{"formula": "Pca2₁ HfO₂ with 3.12% Mg on cation sites, compensated by vacancies on 1.56% of O sites", "case": "coherent with the (111) plane of the polar phase at -2% biaxial strain, in its own most stable orientation, one SQS supercell (Hf₃₁MgO₆₃)", "xc": "HSE06 on r²SCAN+rVV10 geometries", "remark": "not checked against measurements", "highest occupied state relative to that of the polar Pca2_1 film (anion alignment) [eV]": 0.00, "E_CBM − E_CBM(polar Pca21 film), aligned at the anions [eV]": 0.00}
{"formula": "amorphous indium-gallium oxide (3:1 In:Ga)", "case": "In atom (bonded to 5 O; to 6 O without the defect; 2.29 Å from the defect) at an O vacancy (charge +2; the missing O was bonded to 4 In; nearest metals In at 2.3 Å, In at 2.3 Å, In at 2.5 Å, In at 3.0 Å and In at 3.2 Å)", "xc": "r2SCAN meta-GGA", "remark": "such values missed their lab check, which had only other elements; a learned potential made the glass; includes a lasting rearrangement of the glass", "C_Q (e²qQ/h) of ¹¹⁵In [MHz]": 155, "electric field gradient asymmetry parameter": 0.59}
{"formula": "polar orthorhombic (Pca21) Hf0.5Zr0.5O2 with Sn on 12.5% of the cation sites", "case": "stress-free, one quasi-random Hf14Zr14Sn4O64 cell", "xc": "HSE06 hybrid DFT", "remark": "not checked against measurements", "one third of the trace of the optical dielectric tensor": 4.49}
{"formula": "amorphous indium gallium zinc oxide with an atomic ratio of In:Ga:Zn = 3:1:1", "case": "Zn atom (neighbours O at 1.88, 1.95 and 1.96 Å; H at 1.73 Å; nearest metal Zn at 2.89 Å; 1.73 Å from the defect) at an O vacancy holding one H (charge 0; as H on metal; the missing O was bonded to 3 In; nearest metals In at 1.9 Å, In at 2.1 Å, In at 2.5 Å, Zn at 2.6 Å and In at 3.6 Å)", "xc": "LAK on r²SCAN geometries", "remark": "a learned potential made the glass; this form is never the stable one in HSE06", "s-channel spin population in the atom's projector augmented-wave sphere [electrons]": 0.002, "p contribution to the atom's net spin in its projector augmented-wave (PAW) sphere [electrons]": 0.006, "d-projected spin population within the atomic PAW sphere [electrons]": 0.006}
{"formula": "α-cristobalite SiO2(101) with 4.9 single silanols per nm²", "case": "reaction O-H* + Hf(MeCp)2Me(OMe) → O-Hf(MeCp)2Me* + MeOH (first ligand exchange), 1.63 nm² cell", "xc": "RPBE//r²SCAN+rVV10", "remark": "r2SCAN+rVV10 missed its lab check on barriers", "activation energy from the adsorbed state [eV]": 0.71, "ΔE‡ measured from the infinitely separated reactants [eV]": 1.01, "backward barrier from the adsorbed products [eV]": 0.94, "overall activation energy, largest rise from any state to a later one, with desorption included [eV]": 1.01}
{"formula": "wurtzite GaN with In on 33.3% of the cation sites", "case": "(0001) film at -3% biaxial strain, one quasi-random Ga32In16N48 cell", "xc": "r²SCAN+rVV10", "CN_eff(Ga)": 4.0, "average bond distance of Ga to its bonded neighbors [Å]": 1.933, "CN_eff(In)": 4.0, "average bond distance of In to its bonded neighbors [Å]": 2.103, "CN_eff(N)": 3.8, "average bond distance of N to its bonded neighbors [Å]": 1.972}
{"formula": "B3 aluminum phosphide", "case": "aluminum-site zirconium (ZrAl), defect charge +1, concentration 1e20 cm⁻³, carrier-phonon scattering not included", "xc": "HSE06 (partly with r²SCAN force constants) + T-matrix and Boltzmann transport", "remark": "the same calculation in r2SCAN missed its lab check on dopants that give free carriers; the defect's scattering is probably a little low; from a small supercell, whose images affect the defect strongly", "κ_lat at room temperature with boundary scattering (L = 20 nm) [W/(m K)]": 10.5, "κ_lat at room temperature with boundary scattering (L = 100 nm) [W/(m K)]": 19.8, "κ_lat at room temperature with boundary scattering (L = 1000 nm) [W/(m K)]": 30.2}
{"formula": "isolated system of one neutral magnesium atom and one neutral tungsten atom", "case": "lowest electronic state found, relative to the separated-atom limit", "xc": "scalar-relativistic LDA", "remark": "not checked against measurements; lacks spin-orbit coupling, which matters here", "interaction energy at a separation of 0.9 Å [eV]": 161.4, "interaction energy at a separation of 1 Å [eV]": 105.4, "interaction energy at a separation of 1.1 Å [eV]": 69.52, "interaction energy at a separation of 1.2 Å [eV]": 45.23, "interaction energy at a separation of 1.3 Å [eV]": 29.65, "interaction energy at a separation of 1.4 Å [eV]": 19.83}